Computed values

rhombohedral GeAsTe<sub>3</sub> (R3m) / r2SCAN+rVV10 / volume 27.7 Å³/atom
orthorhombic Li<sub>2</sub>CuSb (Cmcm) / DFT-r2SCAN / volume 17.3 Å³/atom
cubic Sr<sub>8</sub>Ni<sub>7</sub>H<sub>24</sub> (Pm-3m) / DFT-r2SCAN / volume 10.2 Å³/atom
orthorhombic SrNb<sub>2</sub>Se<sub>4</sub> (Pbcm) / DFT-HSE06 / volume 23.7 Å³/atom